B2 Ni4 Ta1 in Cmmm was studied in DFT-r2SCAN, where its mean net atomic charge of Ta from Bader analysis equals 1.73 e, its mean net atomic charge of Ni from Bader analysis equals -0.13 e and its mean net atomic charge of B from Bader analysis equals -0.61 e.

Bi3 K1 Li2 S6 in C2/m was studied in DFT-r2SCAN, where its electron effective mass m_n* (density of states) equals 0.45 m0, its CB effective density of states at 300 K equals 7.6e+18 cm⁻³, its energy offset of the second conduction band from the first equals 0.72 eV, its effective mass (holes) equals 1.3 m0, its density of states effective mass of holes equals 3.3 m0 and its effective density of states for holes at T = 300 K equals 1.5e+20 cm⁻³.

Pd1 S4 Sc6 in Cmcm was studied in DFT-r2SCAN, where its mean net atomic charge of Pd from Bader analysis equals -2.55 e, its mean net atomic charge of Sc from Bader analysis equals 1.51 e and its mean net atomic charge of S from Bader analysis equals -1.63 e.

Br6 K1 Na2 Sc1 in R3 was studied in r2SCAN+rVV10, where its shortest Sc–Br bond length equals 2.66 angstrom, its shortest Na–Br bond length equals 2.86 angstrom and its shortest K–Br bond length equals 3.13 angstrom.

Ba2Ag5Zn5 in Amm2 was studied in DFT-r2SCAN, where its G equals 20.0 GPa, its E-modulus equals 53.6 GPa, its Poisson's ratio equals 0.34, its theoretical density equals 7.35 g/cm³, its bulk modulus B equals 55.9 GPa and its elastic anisotropy (universal index) equals 0.23.

Within DFT-r2SCAN, Al2 Au1 Ca1 Zn1 in Imm2 is found to have a mean Ca Bader volume of 14.3 Å3, a mean Au Bader volume of 33.5 Å3, a mean Zn Bader volume of 19.4 Å3 and a mean Al Bader volume of 16.2 Å3.

ordered W0.5Mo0.5Te2 in Cmm2 was studied in r2SCAN shifted to the HSE06 gap with spin–orbit coupling, where its RI (long-wavelength limit) equals 3.78, its electronic contribution to the dielectric constant equals 14.3, its index of refraction n for 589 nm light equals 4.49, its long-wavelength birefringence equals 0.862, its refractive-index anisotropy at 589 nm equals 1.169 and its E_onset (direct absorption, α = 1/μm) equals 1.24 eV.

Nb2 V3 W6 in C2/m was studied in DFT-r2SCAN, where its plasma frequency ω_p equals 5.11 eV, its root-mean-square Fermi velocity equals 5.32 ×10⁵ m/s, its ρλ equals 11.0 ×10⁻¹⁶ Ω m², its lowest Drude plasma frequency equals 4.27 eV, its largest principal plasma frequency equals 6.06 eV and its resistivity–mean free path product along the best axis equals 8.24 ×10⁻¹⁶ Ω m².

Within r2SCAN with spin–orbit coupling, C5H12N2S in C2/c is found to have a r²SCAN bandgap including SOC of 3.38 eV.

Within r2SCAN+rVV10, F6 H18 N4 O10 S2 Te2 in P1 is found to have a C44 of 11.2 GPa, a C55 of 9.4 GPa, a C66 of 9.2 GPa, a C14 of -2.0 GPa, a C15 of -4.5 GPa and a C16 of 0.7 GPa.

Cu1 Nb2 Rh1 in P4/mmm was studied in DFT-r2SCAN, where its CIELAB lightness L* equals 85, its a* equals 2, its CIELAB b* equals 12 and its CIELAB chroma C* equals 13.

Within DFT-r2SCAN, B2 Fe3 Ni1 in Fmm2 is found to have a CIELAB lightness L* of 78, an a* of 0.00, a CIELAB b* of 0.00 and a CIELAB chroma C* of 0.00.

Br6 Fr2 K1 Pu1 in Fm-3m was studied in r2SCAN+rVV10, where its CBM effective mass equals 41.00 m0.

Within DFT-r2SCAN, Co4 Ge7 Sc4 in I4/mmm is found to have a Sc 3d partial density of states at the Fermi level per eV per Sc atom of 0.53, a Co 3d partial density of states at the Fermi level per eV per Co atom of 0.89, a Ge 4s partial density of states at the Fermi level per eV per Ge atom of 0.019 and a Ge 4p partial density of states at the Fermi level per eV per Ge atom of 0.21.

Within GW (G0W0 from r2SCAN), O7 Ti2 V2 in C2/m is found to have a computed E_gap of 1.89 eV.

antimony(III) sulfate (Sb2(SO4)3) in R-3 was studied in DFT-r2SCAN, where its computed volume deformation potential of the minimum direct band gap equals 1.90 eV and its bulk modulus B equals 11.7 GPa.